Simulation summary

crystal; system; theory; result
polar orthorhombic (Pca21) HfO2 with Al on 12.5% of the cation sites and W on 6.25% of the cation sites; stress-free, one quasi-random Hf26Al4W2O64 cell; r2SCAN+rVV10; "Born effective charge Z* of Al (average) 3.45 e; Born effective charge Z* of Hf (average) 5.19 e; Born effective charge Z* of W (average) 6.60 e; Born effective charge Z* of O (average) -2.53 e"
aluminum- and yttrium-doped Pca2_1 HfO2 with the two dopants on 3.12% and 3.12% of the cation sites respectively and 1.56% of the O sites vacant for charge compensation; stress-free, one quasi-random Hf30AlYO63 cell; r2SCAN+rVV10; "Born effective charge Z* of Al (average) 3.10 e; Born effective charge Z* of Hf (average) 5.16 e; Born effective charge Z* of Y (average) 3.96 e; Born effective charge Z* of O (average) -2.57 e"